Calculated properties

Task: estimate the r²SCAN result for MgCdSeTe (I2_12_12_1).
Answer: compression modulus 44 GPa

Q: What does GGA-PBEsol give for Sn3SiO8 (Cmmm)?
A: The compression modulus is 212 GPa.

Task: estimate the GGA-PBEsol result for ReFeB2 (Amm2).
Answer: compression modulus 337 GPa

Q: What does PET-OMAD-S (machine-learned potential) give for In2AsSb (Pmm2)?
A: The compression modulus is 46 GPa.

Task: estimate the DFT-LDA result for CaIn2Te4 (I4/m).
Answer: compression modulus 20 GPa

Q: What does PET-OMat-S (machine-learned potential) give for NiAuCu2 (R3m)?
A: The compression modulus is 152 GPa.

Task: estimate the GGA-PBEsol result for Zr2Pt2GePb (R3m).
Answer: compression modulus 145 GPa

Task: estimate the MACE-MPA-0 (machine-learned potential) result for Al2Sn2Se3S (Fmm2).
Answer: compression modulus 34 GPa

Task: estimate the SevenNet-0 (machine-learned potential) result for CsLiHfF6 (P312).
Answer: compression modulus 21 GPa

Task: estimate the GGA-PBEsol result for Cs4Na2PAs (P-6m2).
Answer: compression modulus 11 GPa

Task: estimate the HSE result for ZrIrCoAl (F-43m).
Answer: compression modulus 182 GPa

Q: What does EAM (force field) give for Fe7Pt (Im-3m)?
A: The compression modulus is 206 GPa.

Task: estimate the r²SCAN result for La4Pd3PtBi4 (P-43m).
Answer: compression modulus 77 GPa

Q: What does HSE give for Ti2WPt (Fm-3m)?
A: The compression modulus is 223 GPa.

Q: What does GGA-PBEsol give for AcScTeO6 (P312)?
A: The compression modulus is 126 GPa.

Task: estimate the PET-OMat-S+D3(BJ) (machine-learned potential) result for Be2Al2Si2P5N (P1).
Answer: compression modulus 103 GPa